According to HSE06 hybrid DFT, a (11-20)-oriented Ir2RhCo3 surface in P3m1 (slab thickness = 5.3 Å) (remark: doubtful: it includes the strain energy of another functional's geometry) has a surface energy of 2.54 J/m².
At the r2SCAN meta-GGA level, a (110)-oriented ThNiSi surface in I4_1md (slab thickness = 5.7 Å) shows a surface energy of 1.60 J/m².